Ca₂ZnF₈ in P-1, No. 2 by r2SCAN → field gradient Vzz (Ca) 2.03 ×10²¹ V/m², field gradient's asymmetry (Ca) 0.91, quadrupole coupling size (Ca) 2.00 MHz, highest NQR line (Ca) 0.391 MHz, field gradient Vzz (Zn) -5.44 ×10²¹ V/m², field gradient's asymmetry (Zn) 0.87
Ag₂InAl in C2/m, No. 12 by r2SCAN → absorption of a small sphere in water (400 to 700 nm) 9.2 μm²/μm³, absorption of a small sphere in water (700 to 1350 nm) 2.9 μm²/μm³
Co3Ge in Fm-3m by r2SCAN → bulk modulus 199 GPa
TaFeCoIn in F-43m, No. 216 by r2SCAN → net magnetic moment 0.00 μB per atom
Ni7(PO4)6 in P-1 by r2SCAN+U → net magnetic moment 0.27 μB per atom
Sc₂Rh₃Al in P4/mmm, No. 123 by r2SCAN → volume 15.4 Å³ per atom
Ta₂Ir₂GaSb in I-42d, No. 122 by r2SCAN → electron mass (in the ab plane) 0.29 m_e, electron mass (along c) 0.63 m_e
MgBeH4 in I41/amd by r2SCAN → electrons per atom (filled shells, H 1s) 1.3, band centre from the valence band top (filled shells, H 1s) -2.57 eV
YCo₉Zn₂ in P4/mbm, No. 127 by r2SCAN → formation energy -0.05 eV per atom
MgCrPd₁₄ in P4/mmm, No. 123 by r2SCAN → mean Bader charge (Mg) 1.62 e, mean Bader charge (Cr) 1.05 e, mean Bader charge (Pd) -0.19 e
K₂AlP₂S₇ in C2/m, No. 12 by r2SCAN+rVV10 → hole mass (along b) 0.58 m_e, hole mass (at 3° from the normal to the ab plane) 2.8 m_e, hole mass (at 3° from a) 19 m_e
La2Pd5Sn3 in Ibam, 119Sn Mössbauer spectrum by r2SCAN → mean isomer shift against CaSnO3 or SnO2 1.73 mm/s
Sc₃Cu in Cmcm, No. 63 by r2SCAN → net magnetic moment 0.32 μB per atom
Na2VO(P2O7) in P4bm by r2SCAN+U → electron mass (in the ab plane) 17 m_e
YMgZnGa in F-43m, No. 216 by r2SCAN → reflectance (450 nm) 61 %, reflectance (550 nm) 59 %, reflectance (633 nm) 53 %, reflectance (650 nm) 51 %
SrRu₂Sb₂ in I4/mmm, No. 139 by r2SCAN → permittivity at 633 nm (ε1) 3.9, permittivity at 633 nm (ε2) 16
BaMgSnTe₃ in P2₁/m, No. 11 by r2SCAN+rVV10 → electrons per atom (filled shells, Ba 5p) 6.0, band centre from the valence band top (filled shells, Ba 5p) -13.54 eV, electrons per atom (filled shells, Sn 5s) 1.9, band centre from the valence band top (filled shells, Sn 5s) -5.48 eV, electrons per atom (filled shells, Sn 5p) 1.9, electrons per atom (filled shells, Te 5s) 1.8
K2ZnH4 in Pnma by HSE06 → computed least direct gap 5.31 eV, computed band gap with spin-orbit coupling 5.26 eV
LaHfPd₄Al₂ in P-6m2, No. 187 by r2SCAN → permittivity at 633 nm (ε1) -1.1, permittivity at 633 nm (ε2) 9.6
Sr₂Ir₄GaSi₃ in P-4m2, No. 115 by r2SCAN → formation energy -0.85 eV per atom
Ca₄MnFe₃Si₁₀O₃₀ in P1, No. 1 by r2SCAN+U → formation energy -2.90 eV per atom
Ti₂Si in P6₃/mmc, No. 194 by r2SCAN → bulk modulus 148 GPa
CrAl₁₄ in P4₂/mnm, No. 136 by r2SCAN → net magnetic moment 0.00 μB per atom
PbAs₂Se₄ in R-3m, No. 166 by r2SCAN+rVV10 → distance to the next valence band 0.19 eV
PrSiAs₃ in Pna2₁, No. 33 by r2SCAN → states at the Fermi level 0.073 per eV per atom
WFe₅Pt₆ in Cmmm, No. 65 by r2SCAN → site moments (W) -0.62 μB
RbLiHo₂O₄ in Cmcm, No. 63 by r2SCAN shifted to the HSE06 gap (remark: 4f levels left out) → onset of direct absorption at 1 per μm 5.65 eV, computed onset above band gap 0.50 eV, onset of direct absorption at 10 per μm 6.10 eV, direct absorption at 589 nm 0.00 per μm, efficiency of an ideal solar cell 0.5 μm thick by direct absorption 0.0 %
La₂Pd₄InGa₃ in P-4m2, No. 115 by r2SCAN → mean Bader charge (La) 1.62 e, mean Bader charge (Pd) -0.96 e, mean Bader charge (In) 0.20 e, mean Bader charge (Ga) 0.13 e
BiAs3Se6 in P21/m by r2SCAN+rVV10 → elastic constant (C11) 56.7 GPa, elastic constant (C12) 23.9 GPa, elastic constant (C13) 17.2 GPa, elastic constant (C22) 94.8 GPa, elastic constant (C23) 13.9 GPa, elastic constant (C33) 31.5 GPa
Ni₃AuBi₈ in R-3, No. 148 by r2SCAN → electrons per atom (filled shells, Bi 6p) 3.2, band centre from the Fermi level (filled shells, Bi 6p) -2.95 eV
Na₃Li₃CdCl₈ in R-3m, No. 166 by HSE06 → computed least direct gap 5.63 eV, computed band gap with spin-orbit coupling 5.63 eV
Cd(OH)2 in Cm by r2SCAN → electron mass (along c) 0.33 m_e, electron mass (along b) 0.34 m_e, electron mass (normal to the bc plane) 0.34 m_e